Calculated properties

## ZnEt2 adsorbed on fluorinated α-Al2O3(1-102), with 8.2 terminal F and 8.2 bridging F per nm², molecular adsorption, coverage 0.82 nm⁻²
HSE06-D3//r2SCAN+rVV10 results
remark: not checked against measurements; the surface is metastable, as it has a lower form; at best metastable, as a reacted form is lower in r2SCAN+rVV10
adsorption energy (negative if bound): -0.50 eV

## α-cristobalite SiO2(101) terminated by 4.9 non-geminal single silanol groups per nm², reaction O-Si(OEt)3* + O3 → O-Si(OEt)2(OCHMe-OOOH)* (oxidant's insertion; following O-H* + Si(OEt)4 → O-Si(OEt)3* + EtOH; the grafted Si is bonded to one O of the surface), surface supercell of 1.63 nm²
r2SCAN+rVV10 results
remark: not checked against measurements
adsorption energy before reaction (negative if bound): -0.35 eV
reaction energy (from the separated reactants to the product): -2.59 eV

## Rh [Fm-3m, no. 225], (111) cleavage through a layer of substitutional P on Rh sites, 4.0 P atoms/nm² (1 per 4 primitive surface cells), charge-neutral supercell, cleaved between atomic layers 2.19 Å apart
DFT-r2SCAN results
remark: not checked against measurements
relaxed work of separation (both faces together): 3.68 J/m²

## beta-Ga2O3, N–Zn defect pair (N_O–Zn_Ga), charge +3, spin 1/2, on the Ga site with 4 O at a mean 1.84 Å and the O site with 3 Ga at a mean 1.91 Å, about Cs symmetry, nucleus: Ga with 4 O at 1.78 to 1.97 Å, 2.64 Å from the atom with the most spin, mean of 2 alike
r2SCAN on HSE06 geometries results
remark: the isotropic part lacks core polarization; in a test radical the isotropic part was over 25% off the all-electron value
isotropic ⁶⁹Ga hyperfine coupling a: 97.1 MHz
axial ⁶⁹Ga hyperfine coupling b (A∥ = a + 2b): 6.31 MHz

## wurtzite GaN with 4.17% Ca and 4.17% Sn on the cation sublattice, fully relaxed, single Ga44Ca2Sn2N48 SQS, single domain
DFT-PBEsol results
remark: the same calculation in r2SCAN+rVV10 missed its lab check
piezoelectric constant d33: 3.5 pm/V
piezoelectric constant d31: -1.8 pm/V
piezoelectric constant d15: -3.8 pm/V
piezoelectric constant d33,f of a clamped film (along c): 2.46 pm/V

## 4H-SiC [P6_3mc, no. 186], P–H defect pair (P_C–H_i), at a hexagonal (h) C lattice site, total spin moment 0 μB in the +2 charge state and 1 μB in the +1 charge state, a metastable rather than ground state in the +2 charge state
DFT-HSE06 results
remark: one charge is never the lowest (negative U); the pair isn't bound at some charges; one vibration describes it poorly; from an extrapolated curve; such values missed their lab check
Huang Rhys factor (charge +1, from the geometry of charge +2): 21

## monoclinic HfO2, substitutional As impurity at the Hf site, net charge +1 e
DFT-PBEsol results
distance from As to O (the 7th nearest O): 2.87 Å
stretching force constant between As and O (the 7th nearest O): -1.6 eV/Å²

## H-terminated Si(100)-(2×1) (one H per dimer atom), O atom (in NO; bonded to N) of reacted NO (inserted into a surface Si-Si bond), adsorbate coverage of 0.85 per nm²
r2SCAN+rVV10 results
remark: other products may be lower
bond length O-N: 1.31 Å
height above the adsorbate-free surface's top heavy atom: 1.7 Å

## Mo [Im-3m, no. 229], Cu_Mo-C_i pair, 108-atom host supercell
DFT-r2SCAN results
remark: not checked against measurements; the interaction reaches far, so further shells and periodic images may matter; only an order of magnitude, with no vibrational entropy
log10 of the equilibrium pairing constant (the pairs' concentration over the product of the lone atoms', all per host atom, in dilute solution at 100 °C): 11.3
log10 of the equilibrium pairing constant (the pairs' concentration over the product of the lone atoms', all per host atom, in dilute solution at 400 °C): 6.4

## H_i in amorphous InGaZnO4, S5 (168-atom structural model)
DD-PBE0 + transition-state theory with r2SCAN prefactors results
remark: a learned potential made the glass; the activation energy is too high, to judge by measurements
log10 of the defect's diffusivity in cm²/s (charge +1, at 100 °C): -17.4

## amorphous In-Ga-Zn-O (In:Ga:Zn = 4:1:1), O atom (bonded to 2 In and 1 Ga; 2.73 Å from the defect) at an O vacancy (charge +2; the missing O was bonded to 4 In; nearest metals In at 2.0 Å, In at 2.3 Å, In at 2.5 Å, In at 2.6 Å and In at 3.1 Å)
DFT-r2SCAN results
remark: such values missed their lab check; a learned potential made the glass; includes a lasting rearrangement of the glass
quadrupole coupling C_Q of ¹⁷O: 2.95 MHz
field-gradient asymmetry η: 0.41

## AlSb [F-43m, no. 216], Cu_Al substitutional defect at a 30° Shockley partial with Al core, Burgers vector 1/6⟨112⟩, line along ⟨110⟩, glide plane (111), core structure: glide set, with its core atoms paired along the line, one defect per 17.5 Å of line
DFT-r2SCAN results
remark: this method missed its lab check in Si
binding energy to the dislocation (positive if they attract, Fermi level at mid-gap, charge 0 at the core and -2 in the bulk): 0.28 eV
binding energy to the dislocation (positive if they attract, charge +1): 1.24 eV
binding energy to the dislocation (positive if they attract, charge 0): 1.10 eV
binding energy to the dislocation (positive if they attract, charge -1): 0.19 eV
binding energy to the dislocation (positive if they attract, charge -2): -0.11 eV

## substrate-free ZrO2 film 8 cation layers thick, cut parallel to the (011) plane of the monoclinic P21/c crystal, O-to-N exchange at 3:2, 1× per face per 38 Å² cell
r2SCAN+rVV10 results
remark: not checked against measurements
change from the bulk in the spacing between cation layers 1 and 2 (counted from the surface, mean of both faces): -10.5 %
change from the bulk in the spacing between cation layers 2 and 3 (counted from the surface, mean of both faces): -0.5 %
change from the bulk in the spacing between cation layers 4 and 5 (counted from the surface, mean of both faces): 0.6 %

## amorphous Si2N2O with 1.7 NH2, 3.4 OH and 3.4 NH per nm², band of the O-H stretch of OH bonded to Si (one mode per cell), 1.2 nm² cell
rev-vdW-DF2 results
remark: one small patch, and a learned potential made the glass
mean length of the stretching bonds: 0.974 Å

## diamond-cubic Ge, C–N defect pair (C_Ge–N_Ge), N↑ − N↓ equivalent to 0 μB at q = -1 and 1 μB at q = -2, higher-lying local minimum at q = -1
DFT-HSE06 results
remark: it has rearranged away from the named sites; one charge is never the lowest (negative U); depends on the cell's size; such energies were too low in their lab check
vertical emission energy if radiative (electron capture at charge -1): 0.27 eV
vertical photoionization energy (electron release from charge -2): 0.45 eV
vertical emission energy if radiative (hole capture at charge -2): 0.34 eV
vertical photoionization energy (hole release from charge -1): 0.52 eV

## anatase (TiO2), substitutional Cr impurity at the Ti site, charge -1, spin 3/2, about D2d symmetry, nucleus: O with 2 Ti at 1.90 to 1.91 Å and 1 Cr at 1.98 Å, 1.98 Å from the atom with the most spin, mean of 2 alike
DD-PBE0 on HSE06 geometries results
isotropic ¹⁷O hyperfine coupling a: 1.46 MHz
axial ¹⁷O hyperfine coupling b (A∥ = a + 2b): 1.25 MHz
quadrupole coupling eQVzz/h of ¹⁷O: 1.88 MHz
net spin on the atom (in its Voronoi cell): 0.017 electrons

## amorphous gallium zinc oxide with an atomic Ga:Zn ratio of 1:2, Zn atom (bonded to 4 O at 1.95 to 2.00 Å), defect-free quenched configuration #6
r2SCAN with semicore states results
remark: such values missed their lab check; a learned potential made the glass; the sign means little, as η is near 1
quadrupole coupling C_Q of ⁶⁷Zn: -17.1 MHz

## S-site Al in free-standing 1T-HfS2 single layer
DFT-HSE06 results
remark: depends on the cell's size; a lower bound, as the guest's own compounds aren't counted; not checked against measurements
formation energy when neutral (Hf-rich, with Al from fcc Al): 2.47 eV
formation energy when neutral (S-rich, with Al from fcc Al): 5.13 eV

## TiSi [Pnma, no. 62], chromium impurity atoms dissolved, rich limits from the elemental reference phases or the onset of spontaneous vacancy formation, neglecting secondary compound phases
PBEsol on r2SCAN geometries results
remark: the same calculation in r2SCAN missed its lab check
equilibrium activation energy of diffusion by Ti vacancies, from its most stable site (Ti-rich): 7.34 eV
equilibrium activation energy of diffusion by Ti vacancies, from its most stable site (Si-rich): 4.67 eV

## N-decorated As vacancy near the Al2O3 interface on the As-terminated GaAs(001) surface, 0.7 Å deep in GaAs, interface 1, top As-terminated GaAs(001)/Al2O3 interface
DFT-r2SCAN results
remark: one site in one model; includes a wider rearrangement of the stack; the defect moves or rebonds away from this site; not checked against measurements
binding energy (positive if bound) relative to a free N atom (Fermi level at mid-gap of GaAs): 6.53 eV
binding energy (positive if bound) relative to a free N atom (Fermi level at the CBM of GaAs): 6.10 eV

## aqueous cleavage of the Si-As bond of SiH2(OH)-AsH2 (a cluster model of arsenic-doped silicon) by HF with H3O⁺, 3 more waters included explicitly, 1 mol dm⁻³ etchant with its components already associated, proceeds associatively
PBE0-D3(BJ)/SMD//B3LYP-D4 results
remark: this method missed its lab check
Gibbs energy of the fourth transition state relative to the separated reactants (Si-As breaks, 25 °C): 38.2 kJ/mol
Gibbs energy of the product complex relative to the separated reactants (25 °C): -51.7 kJ/mol

## third transition state in the aqueous cleavage of the Si-N bond of Si(NH2)F2-N(SiH3)2 (a cluster model of silicon nitride) by HO2⁻ (keeping its O-O bond), 3 further explicit waters, etchant at 1 mol/L, associative path; at this point: Si-O forms
ωB97M-V/SMD//B3LYP-D4 results
remark: the vibrations don't confirm a saddle
Si-N Wiberg bond order (bond to the leaving group): 0.70
intrinsic atomic orbital charge on the central Si: 1.86 e
intrinsic atomic orbital charge on the leaving N: -1.30 e
Si-O Wiberg bond order (forming bond): 0.06

## amorphous In-Zn oxide (In:Zn = 1:1), metal with a share of the trapped electrons at interstitial H (charge -1; with two electrons trapped on metals)
LAK on r2SCAN geometries results
remark: such values missed their lab check, which had only other elements; a learned potential made the glass; most sites may ionize in a larger cell; some sites aren't minima in HSE06; most sites include a lasting rearrangement of the glass; most sites are probably less stable than at charge +1
size of the quadrupole coupling C_Q of ¹¹⁵In (mean over the 7 sites where it's bonded to 5 O): 243 MHz

## HfZrO4 [Pc], Mg on Hf's site next to a vacancy of O, on the O site with 2 Hf + 1 Zr neighbours at a mean 2.11 Å, net spin 0 μB at charge 0 and 1 μB at charge -1
DFT-r2SCAN results
remark: such energies were too low in their lab check
vertical photoionization energy (electron release from charge -1): 1.95 eV

## the gas-phase dissociative electron attachment e⁻ + OsO3F2 → OsO3F⁻ + F
CCSD(T)//ωB97X-D3(BJ) results
remark: not checked against measurements; some of this molecule's thresholds have a large triples correction
thermochemical threshold energy at 0 K: -0.10 eV

## OH⁻-mediated Ti–O bond cleavage in the Ti(OH)3-OSi(OH)3 cluster model of titanium silicate in aqueous solution, extra explicit H2O: 3, etchant: 1 mol/L, reaction type: hydrolysis
ωB97M-V/C-PCM//B3LYP-D4 results
remark: this method missed its lab check; the change with temperature is unreliable; the vibrations don't confirm a saddle; the metal has fewer neighbors than in many solids, so may react far more easily than its film; the metal may hold too few waters; ωB97M-V's barriers on metals are below measured ones; forms with a further bridge, which can be much lower, were left out
log10 of the Eyring rate per bond in s⁻¹ (80 °C, 1 mol/L of etchant): 8.2

## the gas-phase abstraction Ti(N(CH3)2)3Cp + OH → Ti(CH3NCH2)(N(CH3)2)2Cp + H2O
collision theory for hard spheres 5 Å across results
remark: not checked against measurements; no saddle was found, and the real rate may be far lower
log10 of an upper bound on the rate constant in cm³ molecule⁻¹ s⁻¹ (100 °C, high-pressure limit): -9.3
log10 of an upper bound on the rate constant in cm³ molecule⁻¹ s⁻¹ (200 °C, high-pressure limit): -9.2
log10 of an upper bound on the rate constant in cm³ molecule⁻¹ s⁻¹ (300 °C, high-pressure limit): -9.2
log10 of an upper bound on the rate constant in cm³ molecule⁻¹ s⁻¹ (400 °C, high-pressure limit): -9.1

## Si (Fd-3m) with Cd on 0.781% of the Si sites (3.9×10²⁰ cm⁻³), periodic array of neutral dopants, at the undoped r2SCAN lattice, no spin-orbit coupling
DFT-r2SCAN results
remark: not checked against measurements; its carriers are neither clearly free nor bound
magnetic moment per dopant: 1.66 μB
magnetic moment on Cd: 0.14 μB
magnetic moment on Cd's neighbors: 0.29 μB

## reaction Ti(N(CH3)2)3(Cp)* → Ti(N(CH3)2)3* + (Cp)* on Si-terminated C54-TiSi2(111) precovered with 8.8 Si per nm², A = 1.82 nm²
harmonic transition-state theory on r2SCAN+rVV10//rev-vdW-DF2 results
remark: the same calculation in rev-vdW-DF2 missed its lab check on clean surfaces' barriers; the search may have missed a lower arrangement of the layer; may be too fast, as any rise to the separated fragments isn't counted
log10 of the forward rate constant in s⁻¹ (200 °C): -1.6
log10 of the forward rate constant in s⁻¹ (300 °C): 1.2
log10 of the forward rate constant in s⁻¹ (400 °C): 3.1
log10 of the reaction probability per collision from the gas (300 °C): -6.0

## bixbyite In2O3 [Ia-3, no. 206], Al–Ga defect pair (Al_In–Ga_In), charge +1, spin 1/2, on the In site with 6 O at a mean 2.18 Å and the In site with 6 O at a mean 2.19 Å, about C1 symmetry, nucleus: O with 4 In at 2.12 to 2.27 Å, 2.71 Å from the atom with the most spin
PBEsol on HSE06 geometries results
isotropic ¹⁷O hyperfine coupling a: -4.16 MHz
axial ¹⁷O hyperfine coupling b (A∥ = a + 2b): -16.1 MHz
quadrupole coupling eQVzz/h of ¹⁷O: -1.33 MHz
net spin on the atom (in its Voronoi cell): 0.099 electrons

## bilayer of GaSe-type Ga2SSe (S-Ga-Ga-Se from the bottom) on H-MoTe2 in AbA CaaC stacking, sites labeled bottom to top, uppercase for anions and lowercase for cations, strained to the same lattice parameter
rev-vdW-DF2 results
remark: not checked against measurements; sensitive to the choice of valence shells
energy relative to AbA BccB stacking: 13.17 meV per unit cell
interlayer spacing between the facing atomic planes: 3.344 Å

## otherwise clean InN(11-20), reaction H2O(g) + H* → OH* + H2(g) (exchange with a surface group; the molecule's H atom bonds to the surface group's H atom, and the rest of the molecule stays on the surface) at a surface In atom, 1.40 nm² cell
rev-vdW-DF2//r2SCAN+rVV10 results
remark: not checked against measurements; a higher saddle may lie on the way; the barrier may be largely the molecule's release from another site; the saddle covers only part of the step
activation barrier (from the adsorbed state): 1.34 eV
transition-state energy (relative to the separated reactants): -0.04 eV
reverse barrier (from the adsorbed products): 0.06 eV
overall barrier (largest rise from any state to a later one, desorption included): 1.35 eV